Calculated properties

## Ti6Fe4ZnIn (space group No. 139)
PBEsol results
calculated band gap: 0.00 eV